compound, case, theory, remark, preferred charge state for a Fermi level at the valence band top of amorphous Al₂O₃ [e], thermodynamically stable charge state for EF at the a-Al₂O₃ CBM [e]
an O vacancy near the interface of amorphous Al2O3 on amorphous SiO2, "2.1 Å into the amorphous Al2O3 from interface 1, at a site bonded to 3 Al", hybrid DFT (HSE06), one site in one model; shallow levels aren't counted; a lower structure may be missing, 2, 0.00